Simulation summary

We ran DFT (r2SCAN) on the (10-12) surface of Sc2SbS (P63/mmc) and found that its surface formation energy is 0.94 J m-2.
When the (101) face of Li6In3Sn (P21/m) is calculated with DFT (r2SCAN), the surface formation energy is 0.49 J m-2.
We ran r2SCAN+rVV10 on the (0001) face of Sb3Te2S (P-3m1) and found that its surface formation energy is 0.16 J m-2.
When the (001) surface of Mn2Pd5Cu (I4/mmm) is calculated with DFT (r2SCAN), the surface formation energy is 1.72 J m-2.
When the (10-10) face of LiCo6Ge6 (P6/mmm) is calculated with DFT (r2SCAN), the surface formation energy is 1.56 J m-2.
When the (120) face of Cd3BeS4 (Pmn21) is calculated with r2SCAN+rVV10, the surface formation energy is 0.59 J m-2.
We ran DFT (r2SCAN) on the (10-1) face of La2IrO6 (P21/c) and found that its surface formation energy is 0.88 J m-2.
When the (105) face of Sc3O2N (Immm) is calculated with DFT (r2SCAN), the surface formation energy is 1.44 J m-2.
When the (0001) face of rhombohedral antimony(III) selenide is calculated with r2SCAN+D4, the surface formation energy is 0.13 J m-2.
We ran DFT (r2SCAN) on the (001) face of SrIrAs2 (Cmcm) and found that its surface formation energy is 0.68 J m-2.
When the (0001) face of RbK2Ag3As2 (R-3m) is calculated with r2SCAN+rVV10 (remark: may be polar), the surface formation energy is 0.53 J m-2.
We ran DFT (r2SCAN) on the (023) surface of Dy4GaS2 (Cmcm) and found that its surface formation energy is 1.04 J m-2.
When the (0001) face of MnPd5 (P-62m) is calculated with DFT (r2SCAN), the surface formation energy is 1.48 J m-2.
We ran DFT (r2SCAN) on the (10-10) face of In2Te (P-3m1) and found that its surface formation energy is 0.25 J m-2.
When the (11-22) face of AlB2-type tantalum diboride is calculated with DFT (r2SCAN), the surface formation energy is 1.71 J m-2.
We ran DFT (r2SCAN) on the (21-31) surface of NbCrSi (P-62m) and found that its surface formation energy is 2.40 J m-2.
When the (112) face of CaIrSn2 (Cmcm) is calculated with DFT (r2SCAN), the surface formation energy is 0.88 J m-2.
When the (110) surface of BiNiTe (P213) (no spin) is calculated with r2SCAN+rVV10, the surface formation energy is 0.75 J m-2.
We ran DFT (r2SCAN) on the (111) face of Cu4MnTe4 (I-42m) and found that its surface formation energy is 0.37 J m-2.
When the (110) face of Ho3TlN (Pm-3m) is calculated with DFT (r2SCAN), the surface formation energy is 1.45 J m-2.
We ran r2SCAN+rVV10 on the (21-31) face of Rb3CuSe2 (R-3c) (remark: may be polar) and found that its surface formation energy is 0.36 J m-2.
When the (10-12) surface of LaIr2O6 (P-31m) is calculated with DFT (r2SCAN) (remark: perhaps lowered by a distortion), the surface formation energy is 1.21 J m-2.
We ran DFT (r2SCAN) on the (110) surface of Ta3O7F (Cmm2) and found that its surface formation energy is 0.75 J m-2.
We ran DFT (r2SCAN) on the (100) face of CaCuAs (Pnma) and found that its surface formation energy is 0.93 J m-2.
When the (011) face of Y2OS2 (P21/c) is calculated with DFT (r2SCAN), the surface formation energy is 0.83 J m-2.
We ran DFT (r2SCAN) on the (111) face of Fe6AlB2 (Immm) and found that its surface formation energy is 2.14 J m-2.
When the (0001) face of keithconnite (Pd20Te7) is calculated with DFT (r2SCAN), the surface formation energy is 0.85 J m-2.
When the (221) surface of Zr8O3N (P2/m) is calculated with DFT (r2SCAN), the surface formation energy is 2.02 J m-2.
When the (211) face of Zr5Si3 (I4/mcm) is calculated with DFT (r2SCAN), the surface formation energy is 1.98 J m-2.
We ran DFT (r2SCAN) on the (011) surface of Ti4ZnN2 (Cmcm) and found that its surface formation energy is 2.23 J m-2.
We ran r2SCAN+rVV10 on the (11-1) face of ZnSnAsP (Cc) (remark: may be polar) and found that its surface formation energy is 1.00 J m-2.
When the (101) face of Sm2RhCu (P21/m) is calculated with DFT (r2SCAN), the surface formation energy is 1.09 J m-2.